| Crystal | Symmetry | Case | Method | Remark | Result |
|---|---|---|---|---|---|
| (110) surface of molybdenum with a 2×1 superstructure of oxygen in threefold hollows at half-monolayer coverage | - | S atom (bonded to H and C, and to 2 Mo of the surface) of intact adsorbed EtSH, coverage 0.89 per nm² | r2SCAN on r2SCAN+rVV10 geometries | at best metastable, as a reacted form is lower | Bader atomic charge q(S) in the electronic ground state -0.14 e; QTAIM charge of S in the presence of the core hole, including the hole's charge -0.28 e; core-hole-induced increase in the adsorbate's Bader electron count (overestimates CT) 0.74 |
| hydroxylated wurtzite ZnO(0001), with 5.6 bridging OH per nm² | - | S atom (in CH3O3S; bonded to 3 O and C) of the adsorbed product of the step OH* + MeSO3H → O3SMe* + H2O, coverage 0.92 per nm² | r2SCAN on r2SCAN+rVV10 geometries | the slab has an unscreened polarization field; the product may have lower forms | Bader atomic charge q(S) in the electronic ground state 3.22 e; QTAIM charge of S in the presence of the core hole, including the hole's charge 2.37 e; core-hole-induced increase in the adsorbate's Bader electron count (overestimates CT) 0.17 |
| p(2×2)-O/Ir(111) (0.25 ML, fcc hollow) | - | S atom (bonded to H and C, and to Ir of the surface) of intact adsorbed MeSH, coverage 0.98 per nm² | r2SCAN on r2SCAN+rVV10 geometries | - | Bader atomic charge q(S) in the electronic ground state 0.18 e; QTAIM charge of S in the presence of the core hole, including the hole's charge -0.05 e; core-hole-induced increase in the adsorbate's Bader electron count (overestimates CT) 0.63 |
| dehydrated a-SiO$_2$ surface carrying free OH groups (1.4 per nm²) alongside strained, exposed Si atoms | - | S atom (bonded to H and C, and to Si of the surface) of intact adsorbed MeSH, coverage 0.69 per nm² | r2SCAN on r2SCAN+rVV10 geometries | one small patch, and a learned potential made the glass; the surface is metastable, as it has a lower form | Bader atomic charge q(S) in the electronic ground state -0.01 e; QTAIM charge of S in the presence of the core hole, including the hole's charge -0.09 e; core-hole-induced increase in the adsorbate's Bader electron count (overestimates CT) 0.18 |
| bare Si(100), with buckled dimers (p(2×2)) | - | S atom (bonded to H and C, and to Si of the surface) of intact adsorbed EtSH, coverage 0.85 per nm² | r2SCAN on r2SCAN+rVV10 geometries | at best metastable, as a reacted form is lower | Bader atomic charge q(S) in the electronic ground state -0.21 e; QTAIM charge of S in the presence of the core hole, including the hole's charge -0.22 e; core-hole-induced increase in the adsorbate's Bader electron count (overestimates CT) 0.45 |
| Cu | Fm-3m | S trapped at a vacancy, S next to 12 Cu | r²SCAN | - | partial charge on sulfur from Bader analysis -0.73 e; volume of the S atom's Bader basin 15.4 Å^3 |
| bare Ru(0001) | - | S atom (bonded to 3 Ru of the surface) of adsorbed atomic S, coverage 0.99 per nm² | r2SCAN on r2SCAN+rVV10 geometries | - | Bader atomic charge q(S) in the electronic ground state -0.46 e; QTAIM charge of S in the presence of the core hole, including the hole's charge -0.44 e; core-hole-induced increase in the adsorbate's Bader electron count (overestimates CT) 0.98 |
| amorphous HfO2 with 6.7 OH per nm² | - | S atom (in ClOS; bonded to O and Cl, and to O of the surface; accepting an H bond from O) of reacted SOCl2 (split into ClO2S (with O from the slab, on Hf) and Cl (on Hf)), coverage 0.84 per nm² | r2SCAN on r2SCAN+rVV10 geometries | one small patch, and a learned potential made the glass; other products may be lower | Bader atomic charge q(S) in the electronic ground state 2.23 e |
| 2H-tungsten disulphide | P6$_3$/mmc, hexagonal | Ta$_{\mathrm{W}}$, 2H polytype, at the measured lattice, charge -1, atom: S with 2 W at 2.41 Å and 1 Ta at 2.44 Å, 2.4 Å from the defect | r²SCAN | - | ground-state q$_{Bader}$(S) -0.75 e; Δq$_{Bader}$(S) relative to the pristine bulk -0.07 e |